Simulation summary

crystal & system & theory & remark & ⟨ε^S⟩, static relative permittivity & static dielectric constant along the long a axis at fixed strain & κ along b (static, fixed strain) & static dielectric tensor component ε$_{33}$ at fixed strain, with 3 along the polar axis c \\
\hline
polar o-ZrO$_{2}$ co-doped on the cation sublattice with La (12.5%) and Nb (12.5%) & zero stress, one Zr$_{24}$La$_{4}$Nb$_{4}$O$_{64}$ special quasirandom structure (SQS) & r2SCAN+rVV10 & the polar phase is strongly distorted; the cell is held, and may deform if free; linear only in small fields; functionals disagree widely & 61.0 & 25.7 & 41.8 & 115.5 \\